{"compound": "monoclinic TiZrHf2O8", "space_group": "Pm, No. 6", "system": "(001) plane strained biaxially by -2.4%", "method": "PET-MAD-S 1.6 (machine-learned potential)", "average volume per atom [A^3/atom]": 11.0}